crystal  symmetry  case  functional  remark  result
near-interface N dangling bond back-bonded to three Ga for SiO2 on polar Al0.25Ga0.75N faces  -  1.1 Å inside Al0.25Ga0.75N from interface 2, SiO2/Al0.25Ga0.75N on the (000-1) N face  HSE  one site in one model; this method failed its lab check on Si and SiC  vertical trap level above E_V of Al0.25Ga0.75N, charge state 0 → -1 2.82 eV; reorganization energy in the final charge state, q = 0 → -1 0.83 eV; vertical trap level above E_V of Al0.25Ga0.75N, charge state -1 → 0 1.17 eV; reorganization energy in the final charge state, q = -1 → 0 0.82 eV; ΔQ = (Σ m_i ΔR_i²)^½ between charge states 0 and -1 3.5 amu^½ Å
bilayer of H-WSTe (Te-W-S from the bottom) on WSe2 in AbA AbA stacking  -  stacking listed bottom to top, anions in uppercase, layers strained to a common in-plane lattice constant  HSE06-D3(BJ) on r2SCAN+rVV10 geometries  not checked against measurements; sensitive to the layer spacing, which this method didn't relax  total energy referenced to the AbA BcB-stacked structure 131.94 meV per unit cell
wurtzite AlN with La on 25% of the cation sites, with the dopants filling adjacent basal planes in turn  -  stress-free, Al36La12N48 cell  HSE  not checked against measurements  a 3.273 Å; lattice constant c 5.452 Å
RuAl  Pm-3m  neutral Al vacancy, rich limits set by the pure elements or spontaneous vacancies, ignoring other compounds  r²SCAN  not checked against measurements; the vacancy wasn't relaxed in its final electronic state; the vacancy reconstructs  defect formation energy (Ru-rich) 2.35 eV; defect formation energy (Al-rich) 3.77 eV
amorphous Al2O3 on an amorphous InGaZn4O7 substrate  -  O atom (bonded to 2 Al at 1.84 to 1.94 Å and 2 Zn at 2.04 to 2.09 Å; 3.1 Å from the defect's centre; 0.1 Å into the amorphous Al2O3 from the interface) at C on O's site with added H (charge 0; spin moment 1 μB; 1.4 Å into the amorphous InGaZn4O7 from the interface) in a stack  r2SCAN ΔSCF on HSE06 geometries  atoms' shifts narrowly missed their lab check; one small model of the interface; the mean of any spin-split line; includes a wider rearrangement of the stack; a lower structure may be missing; includes this model's interface dipole  O 1s chemical shift from the average binding energy in the bulk-like region of the amorphous InGaZn4O7 in the absence of the defect 0.20 eV
Sn:ZrO2, tetragonal P42/nmc, 3.12% cation-site substitution with 3.12% O-site vacancies that are not charge-compensated  -  zero external stress, random alloy modelled by one Zr31SnO62 SQS  GGA-PBEsol  the same calculation in r2SCAN+rVV10 missed its lab check  average clamped static dielectric constant 49.6; lowest principal static dielectric constant at constant strain 21.3; intermediate principal clamped static permittivity ε^S 58.8; highest principal static k value at fixed strain 68.7
substrate-free film of 4 cation layers cut parallel to (001) from crystalline TiO2 of the α-PbO2 structure type (Pbcn)  -  bare slab, Miller indices for a 4.5 × 5.5 × 4.9 Å cell  one-shot HSE06 on r2SCAN+rVV10 orbitals and geometries  not checked against measurements; one-shot gaps come out too wide in this compound; the k-mesh can miss a band edge  electron affinity (EA) based on the bulk conduction band edge, averaged over the top and bottom surfaces 3.54 eV
bare Mo(110)  -  reaction Mo(PhEt)2 → Mo(PhEt)* + PhEt* (Mo(PhEt)2 = bis(ethylbenzene)molybdenum) at a full inhibitor layer of bis(dimethylamino)dimethylsilane (bound by SiMe2(NMe2)2 → SiC6H17N2* + ½ H2; 2.0 per nm²), 1.54 nm² cell  optB88-vdW//r2SCAN+rVV10  not checked against measurements; a structure isn't fully relaxed; the inhibitors move aside, over an unknown barrier  adsorbed-product state energy with respect to the isolated reactants -1.10 eV